{"compound": "Ni₈Pt", "space_group": "No. 139", "method": "DFT (r2SCAN)", "mass per unit volume [g/cc]": 11.02, "formation energy with respect to competing phases [meV/atom]": 8, "atomization energy per atom [eV per atom]": 4.78, "N(E_F) [per eV per atom]": 1.18}
{"compound": "D03 LaMg₃", "method": "DFT (r2SCAN)", "mass per unit volume [g/cc]": 3.33, "formation energy with respect to competing phases [meV/atom]": -24, "atomization energy per atom [eV per atom]": 2.42, "N(E_F) [per eV per atom]": 0.47}
{"compound": "CuSbSe", "space_group": "No. 62", "method": "DFT (r2SCAN)", "mass per unit volume [g/cc]": 5.90, "formation energy with respect to competing phases [meV/atom]": 0, "atomization energy per atom [eV per atom]": 3.16, "N(E_F) [per eV per atom]": 0.02}
{"compound": "ErAl₂Si₂", "space_group": "No. 164", "method": "DFT-PBEsol", "mass per unit volume [g/cc]": 4.78, "formation energy with respect to competing phases [meV/atom]": 33, "N(E_F) [per eV per atom]": 0.31}
{"compound": "VAs", "space_group": "No. 194", "method": "r2SCAN+rVV10", "mass per unit volume [g/cc]": 6.47, "formation energy with respect to competing phases [meV/atom]": -81, "atomization energy per atom [eV per atom]": 4.67, "N(E_F) [per eV per atom]": 0.31, "observed": "VAs (Pnma): density 6.28 g/cm³"}
{"compound": "Cs₂₀Bi₁₆N", "space_group": "No. 6", "system": "treated as non-magnetic", "method": "r2SCAN+rVV10", "mass per unit volume [g/cc]": 5.85, "atomization energy per atom [eV per atom]": 2.13, "N(E_F) [per eV per atom]": 0.443}
{"compound": "B1 RbI", "method": "DFT (r2SCAN)", "mass per unit volume [g/cc]": 3.48, "formation energy with respect to competing phases [meV/atom]": -284, "atomization energy per atom [eV per atom]": 2.73, "observed": "density 3.55 g/cm³ (NaCl type), cohesive energy 123.6 kcal/mol, or 2.68 eV per atom (experimental atomization energy per formula unit)"}
{"compound": "RbCO₂N₅", "space_group": "No. 9", "method": "DFT (r2SCAN)", "mass per unit volume [g/cc]": 2.43, "formation energy with respect to competing phases [meV/atom]": 626, "atomization energy per atom [eV per atom]": 4.36}
{"compound": "RbFeF₄", "space_group": "No. 123", "method": "r2SCAN+U", "mass per unit volume [g/cc]": 3.71, "formation energy with respect to competing phases [meV/atom]": 18}
{"compound": "PdGe₂", "space_group": "No. 140", "method": "DFT (r2SCAN)", "mass per unit volume [g/cc]": 8.28, "formation energy with respect to competing phases [meV/atom]": 224, "atomization energy per atom [eV per atom]": 4.01, "N(E_F) [per eV per atom]": 0.40}
{"compound": "SrLaTa2O3N3", "space_group": "P1", "method": "r2SCAN+rVV10", "mass per unit volume [g/cc]": 8.60, "formation energy with respect to competing phases [meV/atom]": 44, "atomization energy per atom [eV per atom]": 7.06}
{"compound": "Mo₅Te₂Se₆", "space_group": "No. 64", "method": "r2SCAN+D4", "mass per unit volume [g/cc]": 7.12, "N(E_F) [per eV per atom]": 0.345}
{"compound": "Ba3BiO", "space_group": "Pm-3m", "method": "r2SCAN+rVV10", "mass per unit volume [g/cc]": 6.67, "formation energy with respect to competing phases [meV/atom]": 25, "atomization energy per atom [eV per atom]": 4.17, "N(E_F) [per eV per atom]": 0.53}
{"compound": "BeB₂C₂", "space_group": "No. 59", "method": "r2SCAN+rVV10", "mass per unit volume [g/cc]": 2.34, "formation energy with respect to competing phases [meV/atom]": 12, "atomization energy per atom [eV per atom]": 6.53}
{"compound": "double perovskite La₂NiRuO₆", "method": "DFT (r2SCAN)", "mass per unit volume [g/cc]": 7.23, "formation energy with respect to competing phases [meV/atom]": -22, "atomization energy per atom [eV per atom]": 6.10}
{"compound": "Y₃Ni₆Pb₅", "space_group": "No. 71", "method": "DFT (r2SCAN)", "mass per unit volume [g/cc]": 10.12, "formation energy with respect to competing phases [meV/atom]": 81, "atomization energy per atom [eV per atom]": 4.15, "N(E_F) [per eV per atom]": 0.61}
{"compound": "Tb₂(CN₂)₃", "space_group": "No. 12", "method": "DFT (r2SCAN)", "mass per unit volume [g/cc]": 5.13, "formation energy with respect to competing phases [meV/atom]": -231}
{"compound": "CsTbZnSe₃", "space_group": "No. 63", "method": "r2SCAN+rVV10", "mass per unit volume [g/cc]": 5.54, "formation energy with respect to competing phases [meV/atom]": -25, "observed": "density 5.493 g/cm³ (orthorhombic, 153 K, X-ray density from lattice parameters)"}
{"compound": "SrGa₂B₂O₇", "space_group": "No. 63", "method": "r2SCAN+rVV10", "mass per unit volume [g/cc]": 4.35, "formation energy with respect to competing phases [meV/atom]": 20, "atomization energy per atom [eV per atom]": 5.99}
{"compound": "zircon-type LuVO₄", "method": "DFT (r2SCAN)", "mass per unit volume [g/cc]": 6.30, "formation energy with respect to competing phases [meV/atom]": -195, "atomization energy per atom [eV per atom]": 6.64, "observed": "density 6.266 g/cm³ (zircon-type, single crystal, 296 K, X-ray density, single-crystal X-ray diffraction)"}
{"compound": "La₆Ir₃Zn", "space_group": "No. 11", "method": "DFT (r2SCAN)", "mass per unit volume [g/cc]": 8.11, "formation energy with respect to competing phases [meV/atom]": 20, "atomization energy per atom [eV per atom]": 5.27, "N(E_F) [per eV per atom]": 0.72}
{"compound": "MgCd7Zn8Se8S8", "space_group": "P1", "method": "DFT (r2SCAN)", "mass per unit volume [g/cc]": 4.85, "formation energy with respect to competing phases [meV/atom]": 85, "atomization energy per atom [eV per atom]": 2.86}
{"compound": "ZrNi₃Si₂", "space_group": "No. 12", "method": "DFT (r2SCAN)", "mass per unit volume [g/cc]": 6.89, "formation energy with respect to competing phases [meV/atom]": 0, "atomization energy per atom [eV per atom]": 5.60, "N(E_F) [per eV per atom]": 0.51}
{"compound": "Cs3NaTe4", "space_group": "Immm", "method": "r2SCAN+rVV10", "mass per unit volume [g/cc]": 4.03, "formation energy with respect to competing phases [meV/atom]": 77, "atomization energy per atom [eV per atom]": 2.66}